formula, symmetry, method, result
trigonal Be3Mg5S6Se2, P3m1, MACE-MPA-0 (machine-learned potential), shear modulus (Hill average) 20.18 GPa; Young's modulus (Hill average) 54.52 GPa; elastic constant C11 91.35 GPa; elastic constant C12 45.08 GPa; elastic constant C13 38.08 GPa; elastic constant C33 126.1 GPa
tetragonal Ag2HgGeTe4, I-42m, r2SCAN, volume 32.3 Å³/atom